Computed values

r²SCAN gives an O atom (neighbours Ga at 1.84 Å (which has 3 O), In at 2.21 Å (5 O), In at 2.32 Å (6 O), In at 2.37 Å (5 O); 2.76 Å from the defect) at an O vacancy (charge +1; the missing O was bonded to 3 In and 1 Ga; nearest metals Ga at 1.8 Å, In at 2.3 Å, In at 2.4 Å, In at 3.2 Å and In at 3.7 Å) in amorphous ternary oxide containing indium and gallium in a mole ratio of 3 to 1 (remark: a learned potential made the glass; it may ionize in a larger cell; this form is never the stable one in HSE06) a local s spin magnetization inside the PAW sphere of 0.005 electrons and a p-projected spin density integrated over the atomic PAW sphere of 0.040 electrons. r²SCAN predicts that a Zn atom (neighbours O at 1.92, 1.94, 2.11, 2.14 and 2.26 Å; nearest metal Zn at 2.77 Å; 3.85 Å from the defect) at interstitial H (charge 0; as H on metal; nearest metals Zn at 1.7 Å, Zn at 1.7 Å, Ga at 2.7 Å, Zn at 3.1 Å and In at 3.2 Å) in amorphous In-Ga-Zn oxide (In:Ga:Zn = 1:1:2) (remark: a learned potential made the glass; the structure isn't a minimum in HSE06; this form is never the stable one in HSE06) has a local s spin magnetization inside the PAW sphere of -0.002 electrons, a p-projected spin density integrated over the atomic PAW sphere of 0.000 electrons and a d spin density integrated over the atom's PAW sphere of 0.009 electrons. r²SCAN predicts that a Zn atom (neighbours O at 1.87, 1.88 and 1.94 Å; nearest metal Ga at 2.68 Å; 2.35 Å from the defect) at an O vacancy (charge +1; the missing O was bonded to 1 In, 1 Ga and 1 Zn; nearest metals Ga at 1.6 Å, Zn at 2.4 Å, In at 3.3 Å, Zn at 3.3 Å and Zn at 3.4 Å) in amorphous InGaZnO4 with a low mass density of 5.24 g cm⁻³ (remark: a learned potential made the glass; this form is never the stable one in HSE06) has a local s spin magnetization inside the PAW sphere of 0.001 electrons, a p-projected spin density integrated over the atomic PAW sphere of 0.009 electrons and a d spin density integrated over the atom's PAW sphere of 0.012 electrons. r²SCAN gives an O atom (neighbours Ga at 1.86 Å (which has 4 O), Ga at 1.88 Å (4 O), Ga at 1.89 Å (3 O); 3.09 Å from the defect) at an O vacancy holding one H (charge 0; as H on metal; the missing O was bonded to 3 In and 1 Ga; nearest metals Zn at 1.7 Å, Ga at 1.8 Å, In at 2.5 Å, Zn at 2.9 Å and Zn at 3.5 Å) in amorphous In-Ga-Zn oxide (In:Ga:Zn = 3:1:2) (remark: a learned potential made the glass; this form is never the stable one in HSE06) a local s spin magnetization inside the PAW sphere of 0.007 electrons and a p-projected spin density integrated over the atomic PAW sphere of 0.043 electrons. HSE06 on r²SCAN geometries gives an In atom (neighbours O at 2.08, 2.09, 2.16 and 2.22 Å; nearest metal Ga at 2.95 Å; 2.04 Å from the defect) with the most spin in its sphere at an O vacancy (charge +1; the missing O was bonded to 3 In; nearest metals In at 2.0 Å, In at 2.1 Å, In at 2.5 Å, Zn at 3.4 Å and Ga at 3.5 Å) in amorphous oxide with a metal composition of In:Ga:Zn = 2:3:1 (remark: a learned potential made the glass; this form is never the stable one in HSE06) a local s spin magnetization inside the PAW sphere of 0.095 electrons, a p-projected spin density integrated over the atomic PAW sphere of 0.056 electrons and a d spin density integrated over the atom's PAW sphere of 0.008 electrons. LAK on r²SCAN geometries predicts that a Zn atom (neighbours O at 1.86, 1.93 and 1.94 Å; nearest metal Ga at 2.84 Å; 2.45 Å from the defect) at an O vacancy (charge +1; the missing O was bonded to 4 Zn; nearest metals Zn at 1.8 Å, Zn at 2.4 Å, Zn at 2.5 Å, Zn at 2.5 Å and Ga at 3.2 Å) in amorphous ternary oxide containing gallium and zinc in a mole ratio of 1 to 2 (remark: a learned potential made the glass; this form is never the stable one in HSE06) has a local s spin magnetization inside the PAW sphere of 0.004 electrons, a p-projected spin density integrated over the atomic PAW sphere of 0.006 electrons and a d spin density integrated over the atom's PAW sphere of 0.006 electrons. LAK on r²SCAN geometries predicts that an O atom (neighbours Ga at 1.85 Å (which has 4 O), Ga at 1.89 Å (4 O), In at 2.06 Å (4 O); 2.78 Å from the defect) at an O vacancy (charge +1; the missing O was bonded to 2 In and 1 Ga; nearest metals Ga at 2.0 Å, In at 2.1 Å, In at 2.2 Å, Ga at 3.7 Å and In at 3.7 Å) in amorphous ternary oxide containing indium and gallium in a mole ratio of 1 to 1 (remark: a learned potential made the glass; this form is never the stable one in HSE06) has a local s spin magnetization inside the PAW sphere of 0.006 electrons and a p-projected spin density integrated over the atomic PAW sphere of 0.041 electrons. LAK on r²SCAN geometries predicts that an O atom (neighbours Zn at 1.97 Å (which has 4 O), Zn at 2.04 Å (4 O), In at 2.11 Å (5 O), Zn at 2.18 Å (4 O); H at 2.18 Å; 2.18 Å from the defect) at interstitial H (charge 0; as H on metal; nearest metals Zn at 1.6 Å, Zn at 1.8 Å, In at 2.7 Å, Zn at 2.9 Å and Zn at 2.9 Å) in amorphous In-Zn oxide (In:Zn = 1:5) (remark: a learned potential made the glass; the structure isn't a minimum in HSE06; this form is never the stable one in HSE06) has a local s spin magnetization inside the PAW sphere of 0.006 electrons and a p-projected spin density integrated over the atomic PAW sphere of 0.126 electrons. r²SCAN predicts that an In atom (neighbours O at 2.03, 2.19, 2.24, 2.31 and 2.39 Å; nearest metal Ga at 3.26 Å; 1.79 Å from the defect) at an O vacancy holding one H (charge 0; as H on metal; the missing O was bonded to 3 In and 1 Ga; nearest metals In at 1.8 Å, In at 1.9 Å, In at 2.5 Å, In at 3.3 Å and In at 3.4 Å) in amorphous oxide with a metal composition of In:Ga:Zn = 4:1:1 (remark: a learned potential made the glass; it may ionize in a larger cell; this form is never the stable one in HSE06) has a local s spin magnetization inside the PAW sphere of 0.053 electrons, a p-projected spin density integrated over the atomic PAW sphere of 0.040 electrons and a d spin density integrated over the atom's PAW sphere of 0.007 electrons. r²SCAN predicts that an In atom (neighbours O at 2.06, 2.12, 2.21, 2.23, 2.28 and 2.57 Å; nearest metal In at 3.18 Å; 4.34 Å from the defect) at an O vacancy (charge +1; the missing O was bonded to 4 In; nearest metals In at 2.0 Å, In at 2.3 Å, In at 2.4 Å, In at 2.6 Å and In at 3.7 Å) in amorphous In-Ga-Zn oxide (In:Ga:Zn = 5:1:3) (remark: a learned potential made the glass; it may ionize in a larger cell; this form is never the stable one in HSE06) has a local s spin magnetization inside the PAW sphere of 0.004 electrons, a p-projected spin density integrated over the atomic PAW sphere of 0.001 electrons and a d spin density integrated over the atom's PAW sphere of 0.000 electrons. r²SCAN gives an O atom (neighbours Zn at 1.84 Å (which has 3 O), Zn at 1.94 Å (4 O), Zn at 1.95 Å (4 O); 2.95 Å from the defect) at an O vacancy (charge +1; the missing O was bonded to 1 Ga and 3 Zn; nearest metals Ga at 1.7 Å, Zn at 1.7 Å, Zn at 2.2 Å, Zn at 2.6 Å and Zn at 2.9 Å) in amorphous In-Ga-Zn oxide (In:Ga:Zn = 1:1:4) (remark: a learned potential made the glass; this form is never the stable one in HSE06) a local s spin magnetization inside the PAW sphere of 0.003 electrons and a p-projected spin density integrated over the atomic PAW sphere of 0.075 electrons. LAK on r²SCAN geometries gives a Zn atom (neighbours O at 1.95, 1.95, 1.97 and 2.06 Å; H at 2.03 Å; nearest metal Zn at 2.92 Å; 2.03 Å from the defect) at interstitial H (charge 0; as H on metal; nearest metals Zn at 2.0 Å, Zn at 2.1 Å, Ga at 2.8 Å, Zn at 2.9 Å and Ga at 3.0 Å) in amorphous In-Ga-Zn oxide (In:Ga:Zn = 2:2:1) (remark: a learned potential made the glass; this form is never the stable one in HSE06) a local s spin magnetization inside the PAW sphere of -0.008 electrons, a p-projected spin density integrated over the atomic PAW sphere of -0.006 electrons and a d spin density integrated over the atom's PAW sphere of 0.029 electrons. LAK on r²SCAN geometries predicts that a Ga atom (neighbours O at 1.84, 1.87, 1.91 and 1.93 Å; nearest metal Ga at 2.94 Å; 1.76 Å from the defect) at an O vacancy (charge +1; the missing O was bonded to 3 Ga; nearest metals Ga at 1.7 Å, Ga at 1.8 Å, Ga at 2.1 Å, Ga at 3.1 Å and Ga at 3.1 Å) in amorphous Ga2O3 (a-Ga2O3) (remark: a learned potential made the glass; this form is never the stable one in HSE06) has a local s spin magnetization inside the PAW sphere of 0.011 electrons, a p-projected spin density integrated over the atomic PAW sphere of 0.010 electrons and a d spin density integrated over the atom's PAW sphere of 0.007 electrons. LAK on r²SCAN geometries predicts that a Ga atom (neighbours O at 1.84, 1.88 and 1.89 Å; nearest metal Ga at 3.17 Å; 1.64 Å from the defect) with the most spin in its sphere at an O vacancy (charge +1; the missing O was bonded to 3 Ga; nearest metals Ga at 1.6 Å, Ga at 2.3 Å, Ga at 2.5 Å, Ga at 2.9 Å and Ga at 3.3 Å) in amorphous ternary oxide containing gallium and zinc in a mole ratio of 5 to 1 (remark: a learned potential made the glass; it may ionize in a larger cell; this form is never the stable one in HSE06) has a local s spin magnetization inside the PAW sphere of 0.155 electrons, a p-projected spin density integrated over the atomic PAW sphere of 0.118 electrons and a d spin density integrated over the atom's PAW sphere of 0.000 electrons. r²SCAN predicts that an In atom (neighbours O at 2.10, 2.13, 2.15, 2.22 and 2.23 Å; nearest metal Ga at 2.99 Å; 4.42 Å from the defect) at an O vacancy (charge +1; the missing O was bonded to 3 In; nearest metals In at 1.8 Å, In at 2.1 Å, In at 2.3 Å, In at 3.1 Å and Ga at 3.3 Å) in amorphous oxide with a metal composition of In:Ga:Zn = 2:1:1 (remark: a learned potential made the glass; it may ionize in a larger cell; this form is never the stable one in HSE06) has a local s spin magnetization inside the PAW sphere of 0.011 electrons, a p-projected spin density integrated over the atomic PAW sphere of 0.006 electrons and a d spin density integrated over the atom's PAW sphere of 0.001 electrons. LAK on r²SCAN geometries predicts that an In atom (neighbours O at 2.09, 2.15, 2.33 and 2.44 Å; nearest metal Ga at 2.85 Å; 3.11 Å from the defect) with the most spin in its sphere at an O vacancy holding one H (charge 0; as H on metal; the missing O was bonded to 3 Ga; nearest metals Ga at 1.7 Å, Ga at 1.9 Å, Ga at 2.2 Å, In at 3.1 Å and Ga at 3.4 Å) in amorphous ternary oxide containing indium and gallium in a mole ratio of 1 to 5 (remark: a learned potential made the glass; this form is never the stable one in HSE06) has a local s spin magnetization inside the PAW sphere of 0.210 electrons, a p-projected spin density integrated over the atomic PAW sphere of 0.077 electrons and a d spin density integrated over the atom's PAW sphere of -0.003 electrons. r²SCAN gives an O atom (neighbours Ga at 1.89 Å (which has 3 O), Zn at 1.99 Å (4 O), Zn at 2.02 Å (4 O), Zn at 2.11 Å (4 O); 3.04 Å from the defect) at an O vacancy (charge +1; the missing O was bonded to 1 In, 1 Ga and 1 Zn; nearest metals Ga at 1.8 Å, Zn at 2.1 Å, In at 2.4 Å, Zn at 3.3 Å and Zn at 3.8 Å) in amorphous In-Ga-Zn oxide (In:Ga:Zn = 5:1:6) (remark: a learned potential made the glass; it may ionize in a larger cell; this form is never the stable one in HSE06) a local s spin magnetization inside the PAW sphere of 0.007 electrons and a p-projected spin density integrated over the atomic PAW sphere of 0.056 electrons. r²SCAN gives an In atom (neighbours O at 2.15, 2.18, 2.18, 2.20, 2.23 and 2.41 Å; nearest metal Zn at 3.11 Å; 5.15 Å from the defect) at an O vacancy (charge +1; the missing O was bonded to 2 In and 1 Zn; nearest metals In at 1.5 Å, In at 2.5 Å, Zn at 2.7 Å, Ga at 3.2 Å and In at 3.5 Å) in amorphous oxide with a metal composition of In:Ga:Zn = 3:1:1 (remark: a learned potential made the glass; this form is never the stable one in HSE06) a local s spin magnetization inside the PAW sphere of 0.003 electrons, a p-projected spin density integrated over the atomic PAW sphere of 0.002 electrons and a d spin density integrated over the atom's PAW sphere of 0.001 electrons. HSE06 on r²SCAN geometries predicts that a Ga atom (neighbours O at 1.87, 1.92, 1.95, 1.95 and 1.97 Å; nearest metal Ga at 2.87 Å; 4.58 Å from the defect) at an O vacancy (charge +1; the missing O was bonded to 3 Ga; nearest metals Ga at 1.6 Å, Ga at 1.9 Å, Ga at 2.7 Å, Zn at 3.2 Å and Zn at 3.2 Å) in amorphous ternary oxide containing gallium and zinc in a mole ratio of 1 to 1 (remark: a learned potential made the glass; this form is never the stable one in HSE06) has a local s spin magnetization inside the PAW sphere of 0.001 electrons, a p-projected spin density integrated over the atomic PAW sphere of 0.002 electrons and a d spin density integrated over the atom's PAW sphere of 0.001 electrons. LAK on r²SCAN geometries gives an O atom (neighbours Ga at 1.84 Å (which has 4 O), In at 2.20 Å (5 O), In at 2.54 Å (6 O), In at 2.59 Å (5 O); 2.28 Å from the defect) at an O vacancy (charge +1; the missing O was bonded to 3 In and 1 Ga; nearest metals In at 1.9 Å, In at 2.1 Å, Ga at 2.2 Å, In at 2.7 Å and Ga at 3.3 Å) in amorphous ternary oxide containing indium and gallium in a mole ratio of 2 to 1 (remark: a learned potential made the glass; this form is never the stable one in HSE06) a local s spin magnetization inside the PAW sphere of 0.005 electrons and a p-projected spin density integrated over the atomic PAW sphere of 0.054 electrons. r²SCAN predicts that an O atom (neighbours Ga at 1.84 Å (which has 4 O), Ga at 1.96 Å (3 O), Zn at 2.10 Å (4 O), Ga at 2.33 Å (5 O); 2.71 Å from the defect) at an O vacancy (charge +1; the missing O was bonded to 1 In and 2 Ga; nearest metals Ga at 1.7 Å, In at 2.7 Å, Ga at 2.9 Å, Ga at 3.0 Å and Zn at 3.1 Å) in amorphous oxide with a metal composition of In:Ga:Zn = 1:2:1 (remark: a learned potential made the glass; this form is never the stable one in HSE06) has a local s spin magnetization inside the PAW sphere of 0.007 electrons and a p-projected spin density integrated over the atomic PAW sphere of 0.047 electrons. LAK on r²SCAN geometries gives a Zn atom (neighbours O at 1.94, 2.02 and 2.02 Å; H at 1.80 Å; nearest metal Ga at 2.78 Å; 1.8 Å from the defect) at an O vacancy holding one H (charge 0; as H on metal; the missing O was bonded to 2 Ga and 1 Zn; nearest metals Ga at 1.7 Å, Ga at 2.1 Å, Zn at 2.2 Å, Ga at 3.1 Å and Ga at 3.3 Å) in amorphous Ga-Zn oxide (Ga:Zn = 2:1) (remark: a learned potential made the glass; it may ionize in a larger cell; this form is never the stable one in HSE06) a local s spin magnetization inside the PAW sphere of 0.011 electrons, a p-projected spin density integrated over the atomic PAW sphere of 0.010 electrons and a d spin density integrated over the atom's PAW sphere of 0.002 electrons. LAK on r²SCAN geometries gives a Zn atom (neighbours O at 1.95, 1.98 and 2.04 Å; nearest metal Zn at 2.81 Å; 1.84 Å from the defect) with the most spin in its sphere at an O vacancy (charge +1; the missing O was bonded to 2 In and 2 Zn; nearest metals Zn at 1.8 Å, In at 2.1 Å, Zn at 2.2 Å, In at 2.9 Å and Zn at 3.0 Å) in amorphous ternary oxide containing indium and zinc in a mole ratio of 1 to 3 (remark: a learned potential made the glass; it may ionize in a larger cell; this form is never the stable one in HSE06) a local s spin magnetization inside the PAW sphere of 0.070 electrons, a p-projected spin density integrated over the atomic PAW sphere of 0.055 electrons and a d spin density integrated over the atom's PAW sphere of -0.005 electrons. LAK on r²SCAN geometries gives an In atom (neighbours O at 2.14, 2.17, 2.19, 2.19, 2.20 and 2.32 Å; nearest metal Zn at 3.10 Å; 4.38 Å from the defect) at interstitial H (charge 0; as H on metal; nearest metals Zn at 1.7 Å, Zn at 1.9 Å, Zn at 2.5 Å, Zn at 3.1 Å and Zn at 3.1 Å) in amorphous ternary oxide containing indium and zinc in a mole ratio of 1 to 1 (remark: a learned potential made the glass; the structure isn't a minimum in HSE06; this form is never the stable one in HSE06) a local s spin magnetization inside the PAW sphere of -0.001 electrons, a p-projected spin density integrated over the atomic PAW sphere of 0.000 electrons and a d spin density integrated over the atom's PAW sphere of 0.001 electrons. r²SCAN gives an O atom (neighbours Ga at 1.86 Å (which has 4 O), Zn at 2.03 Å (4 O), Zn at 2.06 Å (4 O), Zn at 2.12 Å (4 O); 2.32 Å from the defect) at interstitial H (charge 0; as H on metal; nearest metals Zn at 1.8 Å, Zn at 1.8 Å, Zn at 2.1 Å, Zn at 2.4 Å and Ga at 3.0 Å) in amorphous oxide with a metal composition of In:Ga:Zn = 1:3:6 (remark: a learned potential made the glass; the structure isn't a minimum in HSE06; this form is never the stable one in HSE06) a local s spin magnetization inside the PAW sphere of 0.004 electrons and a p-projected spin density integrated over the atomic PAW sphere of 0.081 electrons. r²SCAN gives an In atom (neighbours O at 2.04, 2.07, 2.14 and 2.14 Å; H at 2.43 Å; nearest metal Ga at 3.25 Å; 2.43 Å from the defect) at interstitial H (charge 0; as H on metal; nearest metals Ga at 1.9 Å, In at 2.4 Å, In at 2.5 Å, In at 2.6 Å and Ga at 2.9 Å) in amorphous In-Ga-Zn oxide (In:Ga:Zn = 3:2:1) (remark: a learned potential made the glass; this form is never the stable one in HSE06) a local s spin magnetization inside the PAW sphere of -0.005 electrons, a p-projected spin density integrated over the atomic PAW sphere of -0.005 electrons and a d spin density integrated over the atom's PAW sphere of 0.002 electrons. r²SCAN predicts that an In atom (neighbours O at 2.12, 2.13, 2.13, 2.15 and 2.18 Å; nearest metal Zn at 2.98 Å; 4.74 Å from the defect) at an O vacancy (charge +1; the missing O was bonded to 1 In and 2 Zn; nearest metals In at 1.7 Å, Zn at 2.1 Å, Zn at 2.7 Å, In at 3.6 Å and In at 3.6 Å) in amorphous In-Zn oxide (In:Zn = 5:1) (remark: a learned potential made the glass; this form is never the stable one in HSE06) has a local s spin magnetization inside the PAW sphere of 0.002 electrons, a p-projected spin density integrated over the atomic PAW sphere of 0.002 electrons and a d spin density integrated over the atom's PAW sphere of 0.001 electrons.